DFT results

wz-Al0.75Sc0.25N with Hf and compensating vacancies on 6.25% and 2.08% of the cation lattice sites, respectively, (0001) thin film, -2% epitaxial strain, one Al32Sc12Hf3N48 SQS supercell, lowest unconstrained path found for ferroelectric switching of 48 f.u.; r²SCAN (remark: not checked against measurements); energy barrier for polarization reversal: 68.3 meV per formula unit